Q: What does optB88-vdW//rev-vdW-DF2 give for atomic C adsorbed on Ir(111) precovered with 7.8 CH per nm² (1.03 nm² cell) (remark: the same calculation in rev-vdW-DF2 missed its lab check on clean surfaces)?
A: The formation energy relative to CH4(g) and H2(g) is 2.35 eV and the shift in adsorption energy vs. the clean surface (positive if weaker) is 0.89 eV.